formula, case, method, remark, non-dissociative adsorption energy (negative if bound) [eV]
bare (100) face of TiN, "bis(ethylcyclopentadienyl)ruthenium adsorbed, slab cell with a surface area of 1.16 nm²", optB88-vdW//r²SCAN+rVV10, not checked against measurements; its electronic state is in doubt, -1.10